DFT results

| compound | symmetry | method | resistivity from phonons at 300 K (in the basal plane) [μΩ cm] | resistivity from phonons at 300 K (along c) [μΩ cm] | electron-phonon coupling constant λ | electrons' mean free path at 300 K [nm] |
|---|---|---|---|---|---|---|
| tetragonal Al2 Ga1 In1 Zn1 | I4mm, no. 107 | r2SCAN | 11.36 | 20.53 | 0.648 | 8.864 |
| Pt2Cu | P63/mmc | PBEsol | 5.564 | 8.792 | 0.267 | 10.47 |